Crystal  Case  Method  Remark  E<sub>seg</sub> at the most stable site (reference: most stable site in bulk Cu, negative = bound) [eV]
O at the Σ7 (111) twist grain boundary in fcc Cu  segregant areal density 0.86 nm^-2  DFT-PBEsol  the same calculation in r2SCAN missed its lab check  -0.81